At the transition-state theory on r2SCAN+rVV10 (no better than guessing on published processes) level, the initial uptake of tricarbonyl(trimethylenemethane)ruthenium after the inhibitor 2,2,6,6-tetramethyl-3,5-heptanedione (enol) (100 Pa; a layer with a one-molecule gap in each cell wherever it stays) on uncovered Ru(0001) compared with a SiOCH surrogate, methylated amorphous SiO2 carrying 2.8 Si-bound CH3 and 1.4 OH per nm² (precursor at 10 Pa) (remark: this method missed its lab check on sticking probabilities; first steps on ideal surfaces, not a film's selectivity; one patch of a glass that a learned potential made; the slab may have a lower form; this approach missed its lab check on selectivity; uptake on Ru(0001) is rough; uptake on SiOCH may be too low) shows a log10 of the uptake rate on Ru(0001) over that on SiOCH (150 °C) of 11.0.